Computed values

formula  system  method  remark  vertical CTL (0 → +1) referenced to the VBM of a-La2O3 [eV]  ΔQ = (Σ m_i ΔR_i²)^½ between charge states +1 and 0 [amu^½ Å]
an O vacancy near the interface of amorphous La2O3 on amorphous SiO2  0.8 Å into the amorphous La2O3 from interface 2, at a site bonded to 3 La + 1 Si  DFT-HSE06  one site in one model; the defect moves or rebonds away from this site; not converged with the cell's size; this method missed its lab check; includes rebonding  0.46  15.8